Formula; Symmetry; Theory; V/N [A^3/atom]
Lu3Co6Ga2; Im-3m; PBE; 15